compound; case; functional; remark; result
low-cristobalite SiO2 (101) facet terminated by single silanols at 4.9/nm²; "C atom (in C4H8O; bonded to 3 H and C) of reacted butanal (turned into C4H9O2 (with OH from the slab, on Si)), coverage 0.61 per nm²"; r2SCAN on r2SCAN+rVV10 geometries; other products may be lower; "ground-state Bader charge of C 0.02 e; atoms-in-molecules (AIM) charge on C with the core vacancy present and its charge counted -1.09 e; Bader electron gain ΔN of the adsorbate in response to core ionization (overestimates the transferred charge) 0.06"
hydrogen-passivated Si(100)-2×1 surface with a single H on every dimer atom; "C atom (in C9H24HfN3; bonded to 3 H and N; one of 3 alike) of the adsorbed product of the step Si-H* + Hf(NEtMe)4 → Si-Hf(NEtMe)3* + HNEtMe, coverage 0.85 per nm²"; r2SCAN on r2SCAN+rVV10 geometries; the product may have lower forms; "ground-state Bader charge of C 0.50 e; atoms-in-molecules (AIM) charge on C with the core vacancy present and its charge counted -0.78 e; Bader electron gain ΔN of the adsorbate in response to core ionization (overestimates the transferred charge) 0.14; range of initial-state C 1s core-level shifts among like atoms (max − min) 0.26 eV"
bare W(110); "C atom (in C2H5Zn; bonded to 3 H and C) of reacted ZnEt2 (split into C2H5Zn (on W) and C2H5 (on W)), coverage 0.88 per nm²"; r2SCAN on r2SCAN+rVV10 geometries; other products may be lower; ground-state Bader charge of C 0.01 e
bare RuAl(110) surface; C atom (bonded to 2 H and 2 C) of intact adsorbed CpH, coverage 1.00 per nm²; r2SCAN on r2SCAN+rVV10 geometries; -; "ground-state Bader charge of C -0.02 e; atoms-in-molecules (AIM) charge on C with the core vacancy present and its charge counted -1.09 e; Bader electron gain ΔN of the adsorbate in response to core ionization (overestimates the transferred charge) 0.66"